| crystal | space group | system | functional | DOS within ~0.4 eV of E<sub>F</sub> [states/eV per atom] |
|---|---|---|---|---|
| CdO | Fm-3m | As substituting for O, 1 in 16 | AM05 | 0.239 |